{"formula": "Al2NP", "sg": "Pmc2_1", "case": "under an applied pressure of 12 GPa", "xc": "r²SCAN", "distance from Al to its farthest first-shell neighbor [Å]": 1.921, "relative change in volume ΔV/V0 [%]": -7.415}
{"formula": "strontium magnesium zinc silicide (SrMgZn2Si2)", "sg": "P-3m1", "xc": "GGA-PBEsol", "formation energy from the elements [eV atom⁻¹]": -0.27}